{"compound": "LaCo2As2", "space_group": "P4/nmm", "method": "r²SCAN", "mean Bader basin volume (La) [Å³]": 19.9, "mean Bader basin volume (Co) [Å³]": 13.0, "mean Bader basin volume (As) [Å³]": 18.8}